r2SCAN predicts that an In atom (bonded to 7 O; 3.76 Å from the defect) at an O vacancy (charge 0; the missing O was bonded to 1 In, 1 Ga and 2 Zn; nearest metals Ga at 1.5 Å, Zn at 1.7 Å, In at 2.3 Å, Zn at 2.6 Å and Zn at 3.3 Å) in amorphous InGaZnO4 (remark: not checked against measurements; a learned potential made the glass; with the core hole its sign may differ) has an initial-state ΔBE(In 1s) vs. the In mean in the defect-free film of 0.02 eV and an In 1s binding energy shift in the initial-state approximation, relative to the same atom without the defect of 0.01 eV.